{"formula": "monoclinic Sc4Ir2CuAgAl8", "sg": "#8", "xc": "SevenNet-l3i5 (machine-learned potential)", "volume per atom [Å3/atom]": 17.2}
{"formula": "BaSrAu4", "sg": "Immm", "xc": "PET-OMat-S (machine-learned potential)", "volume per atom [Å3/atom]": 28.0}
{"formula": "Ag3Cu5", "sg": "Cmmm", "xc": "EAM (force field)", "volume per atom [Å3/atom]": 14.3}
{"formula": "tetragonal Ba2Sr2S3O", "sg": "#139", "xc": "SG4", "volume per atom [Å3/atom]": 27.1}
{"formula": "monoclinic lanthanum yttrium lutetium oxide (La3YLu4O12)", "sg": "#6", "xc": "PBEsol", "volume per atom [Å3/atom]": 14.1}
{"formula": "tetragonal intermetallic Pd3Ni", "sg": "#139", "xc": "PET-OMat-S (machine-learned potential)", "volume per atom [Å3/atom]": 14.3}
{"formula": "monoclinic titanium niobium cobalt silicide (TiNbCo2Si2)", "sg": "#8", "xc": "r2SCAN", "volume per atom [Å3/atom]": 14.6}
{"formula": "orthorhombic intermetallic Y2IrNi", "sg": "#38", "xc": "PET-OMat-S (machine-learned potential)", "volume per atom [Å3/atom]": 21.0}